## bare (001) surface of monoclinic HfO2, O atom (bonded to H and C, and to Hf of the surface; donating an H bond to O) of intact adsorbed HCOOH, surface coverage 0.95 nm⁻²
r2SCAN ΔSCF on r2SCAN+rVV10 geometries results
remark: not checked against measurements; the surface is metastable, as it has a lower form; at best metastable, as a reacted form is lower; a bond of the surface opens
O 1s binding energy shift relative to O bonded to H and C in gas-phase HCOOH: -1.87 eV
initial-state effect on the oxygen 1s binding-energy shift with respect to O bound to H and C in gas-phase HCOOH: 0.27 eV
final-state effect on the O 1s CLS relative to gaseous HCOOH (O bonded to H and C): -2.14 eV

## clean Cu(100), reacted Si2Cl6 (split into Cl5Si2 (on Cu) and Cl (on Cu)), surface coverage 0.99 nm⁻²
r2SCAN on r2SCAN+rVV10 geometries results
remark: other products may be lower
work function after adsorption: 4.79 eV

## α-GaN, (Al_Ga + Ca_Ga) complex, charge 0, spin 1/2, about C1 symmetry, nucleus: N with 4 Ga at 1.92 to 1.96 Å, 2.89 Å from the atom with the most spin
DFT-HSE06 results
integrated p spin density inside the atomic PAW sphere: 0.045 electrons

## rock-salt Al0.75Sc0.25N with compensating cation and N vacancies on 2.08% and 2.08% of their respective sites, fully relaxed, single Al35Sc12N47 SQS
r2SCAN+rVV10 results
Al effective coordination number: 5.7
d_mean(Al), bond length: 2.045 Å
Sc effective coordination number: 5.7
d_mean(Sc), bond length: 2.152 Å
N effective coordination number: 5.6
d_mean(N), bond length: 2.067 Å

## zinc-blende GaAs, (B_Ga + Ga_As) complex, ground-state structure at each charge state q
DD-r2SCAN results
remark: the spin is unsure
(+/0) charge transition level above the VBM: 0.19 eV
pressure coefficient of the (+1/0) transition level relative to the valence band maximum: -14 meV/GPa
pressure coefficient of the (+1/0) transition level relative to the conduction band, as depth below the CBM: 128 meV/GPa

## CH3CH2CH2N(CH3)CH3 adsorbed on Al/Cu-terminated θ-CuAl2(101)
detailed balance with unit sticking on rev-vdW-DF2 results
remark: this method missed its lab check on binding energies
log10 k_des (s⁻¹) at 200 °C: 6.1
log10 k_des (s⁻¹) at 300 °C: 8.0
log10 k_des (s⁻¹) at 400 °C: 9.4

## amorphous Ga-Zn oxide (Ga:Zn = 1:1), O atom (neighbours Ga at 1.92 Å (which has 4 O), Zn at 2.00 Å (4 O), Zn at 2.01 Å (4 O), Zn at 2.15 Å (4 O); 3.04 Å from the defect) at an O vacancy (charge 0; the missing O was bonded to 2 Ga and 1 Zn; nearest metals Ga at 1.7 Å, Zn at 1.9 Å, Ga at 2.9 Å, Ga at 3.0 Å and Ga at 3.6 Å)
DFT-r2SCAN results
remark: such values missed their lab check; a learned potential made the glass; includes a lasting rearrangement of the glass
C_Q(¹⁷O): 3.05 MHz
η (EFG): 0.78

## diamond-cubic Ge (Fd-3m), Al on Ge's site next to a vacancy of Ge, in its lowest form at each charge
DFT-r2SCAN results
relaxation volume in charge state -2 with the Fermi level at the valence band maximum: -27.0 Å^3
relaxation volume in charge state -2 with the Fermi level at the conduction band minimum: -41.9 Å^3
min. slope of formation energy vs. (001) biaxial tensile strain across orientational variants of the defect, q = -2, EF = VBM: 134 meV/%
maximum dE_f/dε over defect orientations for biaxial tensile strain in the (001) plane, q = -2, EF at the VBM: 169 meV/%
minimum ∂E_form/∂ε over orientations, uniaxial tension along [110] with lateral relaxation, charge state -2, Fermi level at Ev: -18 meV/%
max. dE_f/dε over orientations (uniaxial stress ∥ [110], tensile ε > 0, q = -2, EF = E_VBM): 149 meV/%

## MoSi2 (I4/mmm, #139), interstitial vanadium
RPBE on r2SCAN geometries results
remark: not checked against measurements; may not be converged with the cell's size
heat of solution of V from bulk vanadium: 5.64 eV

## hydroxylated beta-Ga2O3 (010) surface with 5.8 terminal and 5.8 bridging OH groups per square nanometre, reaction O-H* + Ti(NMe2)4 → O-Ti(NMe2)3* + HNMe2 (first ligand exchange), surface supercell of 1.37 nm²
r2SCAN+rVV10 results
zero-point energy correction to the activation energy from the adsorbed state: -0.08 eV
ΔE_ZPE of the TS with respect to the separated reactants: -0.06 eV
zero-point vibrational energy (ZPVE) correction to the adsorption energy of the reactant before it reacts: 0.02 eV
ΔZPE of reaction (separated reactants → separated products): 0.02 eV

## second transition state in the aqueous oxidation of the Zn-S bond of Zn(OH)(H2O)2-SH (a cluster model of ZnS) by H2O2, 3 further explicit waters, etchant at 1 mol/L, multistep oxidation; at this point: Zn-O forms, S-O forms, Zn-S breaks, O-O breaks and H transfer
ωB97M-V/SMD//B3LYP-D4 results
remark: probably too high, as this functional overestimates saddles with a long O-O bond
Zn(central)–S(leaving) Wiberg index: 0.21
IAO partial charge of the central Zn: 1.53 e
IAO charge on the leaving S: -0.59 e
forming-bond Zn–O Wiberg index: 0.10

## bare 2×2-reconstructed Si(111) containing adatoms and rest atoms, following iodine adsorption to 2.6 × 10¹⁴ cm⁻², reaction 1/2 I2(g) → I(surface), cell area 1.53 nm²
RPBE//r2SCAN+rVV10 results
remark: r2SCAN+rVV10 missed its lab check on metals; a rebuilt layer, which a real surface needn't reach
mean energy of reaction for building up this coverage from zero: -1.58 eV
mean energy of reaction for raising the coverage from 1.3 per nm² to this value: -1.57 eV